* TiSnS2 (titanium tin sulfide) (R-3m): r2SCAN average volume per atom 21.2 Å3/atom
* Nd2MgTiO6 (P21/c): HSE06 with spin-orbit coupling where it matters, over all directions (remark: without spin-orbit coupling) electron effective mass 2.05 mₑ